DFT results

We ran DFT (r2SCAN) on a neutral O monovacancy (3-fold site) in LiMnPO4 (lithium manganese phosphate) [No. 63] (28-atom supercell) (remark: not the ground state; doubtful: a label or description may not fit the structure that was computed) and found that its mean outward shift of the defect site's first shell of neighbours is -0.167 Å.
We ran DFT (r2SCAN) on a neutral Ga monovacancy (next to 4 P) in Ga2NP [No. 115] (32-atom supercell) and found that its mean outward shift of the defect site's first shell of neighbours is -0.292 Å and its largest shift of a host atom is 0.304 Å.
When a neutral Zn monovacancy in Ta2ZnN4 [No. 227] (28-atom supercell) is calculated with DFT (r2SCAN), the mean outward shift of the defect site's first shell of neighbours is 0.086 Å and the largest shift of a host atom is 0.088 Å.
When a neutral Co monovacancy in SnCo4Sb12 [No. 204] (34-atom supercell) is calculated with DFT (r2SCAN), the mean outward shift of the defect site's first shell of neighbours is 0.047 Å and the largest shift of a host atom is 0.808 Å.
When neutral antisite P on the In sublattice (site 5 of 7) in In7N2PAs4 [No. 44] (28-atom supercell) is calculated with DFT (r2SCAN) (remark: doubtful: a label or description may not fit the structure that was computed), the mean outward shift of the defect site's first shell of neighbours is -0.645 Å.
We ran DFT (r2SCAN) on a neutral Al monovacancy (site 3 of 3) in Al4GaB3P8 [No. 8] (32-atom supercell) (remark: doubtful: the cell, or its vacuum, may be too small for this result) and found that its mean outward shift of the defect site's first shell of neighbours is 0.134 Å and its largest shift of a host atom is 0.727 Å.
When a neutral N monovacancy in ZnTi4N2 [No. 63] (42-atom supercell) is calculated with DFT (r2SCAN), the mean outward shift of the defect site's first shell of neighbours is 0.062 Å and the largest shift of a host atom is 0.114 Å.
We ran DFT (r2SCAN) on a neutral Zn-on-Pd antisite in Zr2PdZn2 [P4/mbm] (30-atom cell) and found that its mean outward shift of the defect site's first shell of neighbours is 0.005 Å and its largest shift of a host atom is 0.156 Å.
When neutral antisite Ni on the Cr sublattice in Ni4CrZr [No. 216] (24-atom supercell) is calculated with DFT (PBEsol) (remark: not the ground state), the mean outward shift of the defect site's first shell of neighbours is -0.015 Å and the largest shift of a host atom is 0.079 Å.
When neutral antisite Ir on the Zn sublattice in Ga3ZnIr4Ca2 [No. 115] (40-atom supercell) is calculated with DFT (r2SCAN), the mean outward shift of the defect site's first shell of neighbours is 0.013 Å and the largest shift of a host atom is 0.032 Å.
We ran DFT (r2SCAN) on a neutral Cu monovacancy in CuIrCa2N [No. 123] (30-atom supercell) and found that its mean outward shift of the defect site's first shell of neighbours is 0.011 Å and its largest shift of a host atom is 0.028 Å.
We ran DFT (PBEsol) on a neutral Ga monovacancy (site 2 of 3) in Ga6Mn [No. 63] (28-atom supercell) and found that its mean outward shift of the defect site's first shell of neighbours is -0.103 Å and its largest shift of a host atom is 0.400 Å.
We ran DFT (r2SCAN) on a neutral Lu monovacancy in CdNi4Lu [No. 216] (24-atom supercell) and found that its mean outward shift of the defect site's first shell of neighbours is -0.051 Å and its largest shift of a host atom is 0.333 Å.
We ran DFT (r2SCAN) on neutral antisite In on the Al sublattice (site 2 of 4) in Al4InP4As [No. 160] (40-atom supercell) and found that its mean outward shift of the defect site's first shell of neighbours is 0.129 Å and its largest shift of a host atom is 0.153 Å.
When a neutral Ga monovacancy (site 1 of 4) in Ga4InNAs4 [No. 160] (40-atom supercell) is calculated with DFT (r2SCAN), the mean outward shift of the defect site's first shell of neighbours is -0.224 Å and the largest shift of a host atom is 0.260 Å.
When a neutral K monovacancy in VKCl6 [No. 216] (32-atom supercell) is calculated with DFT (r2SCAN), the mean outward shift of the defect site's first shell of neighbours is -0.010 Å and the largest shift of a host atom is 0.111 Å.
We ran DFT (r2SCAN) on a neutral Ta monovacancy in Ta2CaBaO6 [No. 123] (40-atom supercell) and found that its mean outward shift of the defect site's first shell of neighbours is 0.131 Å and its largest shift of a host atom is 0.552 Å.
We ran DFT (r2SCAN) on a neutral Ir monovacancy (site 2 of 2) in Al2CuCoIr2Ti2 [No. 115] (32-atom supercell) and found that its mean outward shift of the defect site's first shell of neighbours is -0.044 Å and its largest shift of a host atom is 0.055 Å.
When a neutral As-on-Sb antisite in In7As5Sb2 [I-4m2] (28-atom cell) is calculated with DFT (r2SCAN), the mean outward shift of the defect site's first shell of neighbours is -0.129 Å and the largest shift of a host atom is 0.131 Å.
When a neutral Al vacancy (next to 1 As and 3 Sb) in In4Al3As4Sb3 [R3m] (42-atom cell) is calculated with DFT (r2SCAN), the mean outward shift of the defect site's first shell of neighbours is -0.213 Å and the largest shift of a host atom is 0.270 Å.
We ran DFT (r2SCAN) on neutral antisite La on the Y sublattice in Ga6Y2La [No. 162] (27-atom supercell) and found that its mean outward shift of the defect site's first shell of neighbours is 0.029 Å and its largest shift of a host atom is 0.035 Å.
We ran DFT (r2SCAN) on a neutral P vacancy in NiAs-type AlP [P63/mmc] (48-atom cell) and found that its mean outward shift of the defect site's first shell of neighbours is 0.054 Å and its largest shift of a host atom is 0.069 Å.
When a neutral Co vacancy in FeCoPtNi [I-4m2] (32-atom cell) is calculated with DFT (r2SCAN), the mean outward shift of the defect site's first shell of neighbours is -0.019 Å and the largest shift of a host atom is 0.072 Å.
We ran DFT (r2SCAN) on neutral antisite Au on the Ag sublattice (next to 6 Ag and 6 In) in In4Ag5Au3 [No. 156] (48-atom supercell) and found that its mean outward shift of the defect site's first shell of neighbours is -0.013 Å and its largest shift of a host atom is 0.055 Å.